## freestanding (001)-oriented HfO$_{2}$ thin film 6 cation layers thick, cut from the ferroelectric orthorhombic Pca2_1 phase, polar axis along c, 1×2 cell, OH⁻ added to the positive face and H⁺ to the negative face, 1 of each per 52 Å² cell
r²SCAN+rVV10 results
remark: not checked against measurements; sensitive to the arrangement of H; the k-mesh can miss a band edge
bulk-based EA of the positively polarized surface: 3.16 eV
electron affinity χ of the negatively poled surface, referenced to the bulk conduction band minimum: 2.41 eV